Calculated properties

When tetragonal La2NiPt3P4 (space group #115) is calculated with r²SCAN, the first-neighbor distance r(Pt–P) is 2.41 Å, the first-neighbor distance r(Ni–P) is 2.46 Å and the first-neighbor distance r(La–Ni) is 3.19 Å. We ran r2SCAN+U on Sr2CuNpO6 (space group C2/m) and found that its first-neighbor distance r(Cu–O) is 1.97 Å, its first-neighbor distance r(Np–O) is 1.98 Å and its first-neighbor distance r(Sr–O) is 2.49 Å.